DFT results

[r2SCAN] Ti2CN [No. 141], Al replacing N, chemically ordered alloy: partial charge on aluminum from Bader analysis = -0.07 e, μ(Al) = 0.0 Bohr magnetons, relaxation volume = 13.4 Å3, minimum Al-Ti distance = 2.35 Å, minimum Al-C distance = 3.04 Å
[BEEF-vdW on rev-vdW-DF2 geometries] bare Mo(110), ordered monolayer of the carboxylic acid C9H18O2 (R-COOH → RCOO* + ½ H2, R = octyl), 3.58 molecules per nm², 1 per cell (remark: this kind of calculation missed its lab check; such changes were mostly too negative; a carboxylate has bent over, and binds through its carbon too): ΔΦ = -0.77 eV
[HSE06 (relaxed in HSE06)] O interstitial in amorphous Ga2O3, at the position where it settles into a peroxide moiety at charge 0, one O bridging Ga atoms at 1.93 and 1.96 Å, the other bridging Ga atoms at 2.03 and 2.12 Å (remark: a learned potential made the glass; not checked against measurements, and a related check on crystals missed; one site in one model; a lower form of another sort isn't counted): effective U parameter (correlation energy) = -1.07 eV
[B2GP-PLYP-D3(BJ)//ωB97X-D3(BJ)] gas-phase dissociation MoCpBr → MoBr + Cp (remark: not checked against measurements): bond strength (BDE, 0 K) = 4.08 eV
[ωB97M-V//ωB97X-D3(BJ)] Fe + O⁻ dissociation channel of gas-phase FeO⁻ (remark: not checked against measurements; spin-contaminated): D(0 K) = 3.93 eV
[rev-vdW-DF2] β-Si3N4(0001) surface terminated with 6.0 NH2 and 6.0 NH per nm², band of the C-H stretch of CH3 bonded to N (the highest in wavenumber of 4 such; one mode per cell) at the reacting site after the step N-H* + Hf(NEtMe)4 → N-Hf(NEtMe)3* + HNEtMe, cell area 1.5 nm² (remark: such values missed their lab check in r2SCAN+rVV10; the product may have lower forms): harmonic frequency ω = 3033 cm^-1
[LDA] polar o-ZrO2 with 6.25% of the cations replaced by Pb and 3.12% of the O sites left vacant as compensation, zero stress, one Zr30Pb2O62 SQS supercell, coherent switching, oxygen moving across the cation planes, Pbcm pathway (remark: the same calculation in r2SCAN+rVV10 missed its lab check; real films switch at far lower fields): ideal coercive field from the steepest point of the switching energy profile, forward = 13.5 MV/cm, intrinsic coercive field from the maximum slope of the switching path, backward = 13.6 MV/cm
[r2SCAN ΔSCF on r2SCAN+rVV10 geometries] hydroxylated monoclinic HfO2(-111) surface (2.3 terminal OH/nm², 2.3 bridging OH/nm²), O atom (bonded to S, and to Hf of the surface; one of 2 alike) of intact adsorbed MeSO3H, surface concentration Γ = 0.76 nm⁻² (remark: its lab check passed, but had no case like this; at best metastable, as a reacted form is lower): O 1s XPS binding energy referred to the vacuum level of the surface before adsorption and calibrated to a single measured peak = 538.45 eV, XPS chemical shift of O 1s from the substrate component = 3.24 eV, initial-state component of the O 1s binding energy shift with respect to the substrate line = 2.03 eV, O 1s final-state shift vs. the substrate line = 1.21 eV
[CCSD(T)//ωB97X-D3(BJ)] gas-phase ligand-exchange reaction InCl3 + AlH(CH3)2 → InHCl2 + Al(CH3)2Cl (remark: not checked against measurements): H(products) − H(reactants) at 298 K = -81.5 kJ mol⁻¹
[r2SCAN+rVV10] Ti-substituted Pca2₁ HfO2, 6.25% of cation sites, (111) film, -3% biaxial strain, Hf30Ti2O64 SQS cell, single domain, axis 1 = long axis, axis 3 ∥ P (fluorite reference) (remark: not checked against measurements): elastic tensor component C11 = 478 GPa, elastic tensor component C22 = 437 GPa, elastic tensor component C33 = 402 GPa, elastic tensor component C23 = 146 GPa, elastic tensor component C13 = 150 GPa, elastic tensor component C12 = 202 GPa
[r2SCAN+rVV10] amorphous TiO2 with 4.1 OH per nm², carrying the product of O-H* + MoCl5 → O-MoCl4* + HCl, H2 adsorbed, 1.46 nm² cell (remark: not checked against measurements; one patch of a glass that a learned potential made): adsorption energy for molecular (undissociated) adsorption, negative if favourable = -0.12 eV
[LDA] Al-substituted rutile TiO2 (16-f.u. supercell, 2 Al_Ti, 1 oxygen vacancy), most energetically favorable configuration examined, (101) film epitaxially constrained to the RuO2 lattice, symmetry P1, ideal rutile parent-cell axes (remark: not checked against measurements; the rutile cell can't hold a distortion that may lower it; for one orientation of the dopants; undoped rutile TiO2 comes out much too soft; includes local shifts around the defects): average a-axis polar displacement of titanium atoms = 0.034 Å, average Ti polar off-centering along b = 0.032 Å, mean polar displacement Δ_Ti along c = 0.000 Å